formula	space group	system	functional	remark	result
NiAl (nickel monoaluminide)	Pm-3m	(110) cleavage through a layer of substitutional Al on Ni sites, 2.16 Al per nm² or 1 per 4 primitive cells of the plane, neutral cell, cut between atomic planes 2.02 Å apart, with Ni and Al outermost on both sides	r2SCAN	-	cohesive stress at a rigid separation of 0.25 Å 20.8 GPa; cohesive stress at a rigid separation of 0.45 Å 26.1 GPa; cohesive stress at a rigid separation of 0.52 Å 26.5 GPa; cohesive stress at a rigid separation of 0.65 Å 25.7 GPa; cohesive stress at a rigid separation of 0.9 Å 22.0 GPa; cohesive stress at a rigid separation of 1.4 Å 11.6 GPa
non-crystalline In-Zn oxide of metal composition In:Zn = 1:1	-	Zn atom (bonded to 5 O; to 4 O without the defect; 3.12 Å from the defect) at an O vacancy with one H 4.6 Å away (charge -1; as H on metal; the missing O was bonded to 3 In and 1 Zn; the metals nearest to the vacant site are In at 1.7 Å, In at 2.3 Å, In at 2.5 Å, In at 2.5 Å and Zn at 3.5 Å)	r2SCAN	such values missed their lab check; a learned potential made the glass; it may ionize in a larger cell; metals trap two of the electrons, and in HSE06 such forms are almost never as stable as charge +1	⁶⁷Zn NQCC (C_Q) -18.5 MHz; quadrupole asymmetry parameter η 0.55
interstitial W in borosilicate glass at 4 B : 15 Si	-	charge +1, Fermi level at mid-gap, mean over cells' lowest sites	r2SCAN+rVV10 on r2SCAN geometries	not checked against measurements; the glass is a bond-switching model	E_sol (ref. bulk W) 5.82 eV; E_sol (ref. free W atom) -2.53 eV
bare Pd(111) surface	-	Si atom (in Cl2Si; bonded to 2 Cl, and to 3 Pd of the surface) of reacted SiH2Cl2 (split into Cl2Si (on Pd) and 2 × H (on Pd)), coverage 0.95 per nm²	RPBE ΔSCF on r2SCAN+rVV10 geometries	not checked against measurements; other products may be lower	Si 2p3/2 CLS (reference: Si bonded to 2 H and 2 Cl in SiH2Cl2 gas, adsorbate-free surface WF added) -3.03 eV
β-Ga2O3	C2/m	Be on Ga's site, charge 0, spin 1/2, on the Ga site with 4 O at a mean 1.84 Å, about Cs symmetry, nucleus: Ga with 4 O at 1.82 to 1.86 Å, 3.24 Å from the atom with the most spin	HSE06	the isotropic part lacks core polarization	⁶⁹Ga isotropic hyperfine coupling -2.22 MHz; dipolar hyperfine coupling T(⁶⁹Ga) (A∥ = A_iso + 2T) 0.48 MHz
bixbyite In2O3	Ia-3	Ga on In's site next to a vacancy of In, on the In site with 6 O neighbours at a mean 2.19 Å and the In site with 6 O neighbours at a mean 2.19 Å, net spin 3 μB at charge +2 and 2 μB at charge +1	HSE06 + one-dimensional multiphonon theory	the same atoms are lower as another defect; the carrier changes its orbital on the way; from an extrapolated curve; other routes probably dominate; such values missed their lab check badly, and real capture can be far faster	electron-capture cross section of the +2 charge state at 300 K, direct multiphonon process 7.3e-17 cm²; electron-capture cross section of the +2 charge state at 150 K, direct multiphonon process 2.2e-17 cm²; electron-capture cross section of the +2 charge state at 450 K, direct multiphonon process 1.7e-16 cm²; electron capture coefficient Cn at 300 K by direct multiphonon capture, initial charge state +2 1.8e-09 cm³/s; thermal activation energy of σn near 300 K, electron capture at q = +2 0.06 eV
Cu (copper)	Fm-3m	Ga impurity on the (111) surface, unreconstructed, with the B step (close-packed, with a triangular microfacet), on the vicinal (332) surface with terraces 11.7 Å wide, one Ga per 7.6 Å of step, with Ga attached to the step as an adatom	PBEsol	-	vertical distance above the unrelaxed step edge -0.11 Å; in-plane offset Δx from the unrelaxed step edge in the step-down direction 2.09 Å; nearest Ga–Cu separation 2.46 Å
Al8SbAs7	F-43m	C on Al's site, an ordered alloy, on the 16e site with 3 As + 1 Sb neighbours at a mean 2.49 Å	DD-RSH-CAM	this method missed its lab check	q_max (stable charge states) 1 e; minimum stable charge state -1 e